* zincite (ZnO), Os substituting for Zn (Os_Zn), charge +1, spin 3/2, about Cs symmetry, nucleus: Zn with 4 O at 1.95 to 1.97 Å, 3.53 Å from the atom with the most spin, mean of 2 alike: PBEsol on HSE06 geometries (remark: the ground state is unsure; the isotropic part lacks core polarization) a_iso(⁶⁷Zn) 5.89 MHz, ⁶⁷Zn anisotropic hyperfine constant b (A∥ = a + 2b) 0.31 MHz